DFT results

ordered Mg0.2Hg0.8S [I-4m2] was studied in r2SCAN+rVV10, where its G-modulus equals 14 GPa and its tensile modulus equals 40 GPa.
CsBaFe4As4 [Cmmm] was studied in r²SCAN, where its G-modulus equals 32 GPa and its tensile modulus equals 79 GPa.